Calculated properties

Calculations on fcc Ni (collinear AFM, moments changing sign from one (111) plane to the next) with PBE (remark: doubtful: it includes the strain energy of another functional's geometry) yield an energy with respect to the ferromagnetically initialized state of 58.90 meV per Ni atom.

With r2SCAN, we obtain for intermetallic Pd2Ni3 in Immm (treated as non-magnetic) (remark: doubtful: it includes the strain energy of another functional's geometry) an energy with respect to the ferromagnetically initialized state of 105.2 meV per Ni atom.